Simulation summary

Task: estimate the r2SCAN meta-GGA result for FeCo3B2 [Fmm2, No. 42] (remark: doubtful: the cell and its end members may not have kept one structure).
Answer: energy of mixing ΔE_mix (reference states: Fe2B and Co2B, both in space group I4/mcm) -19.75 meV per atom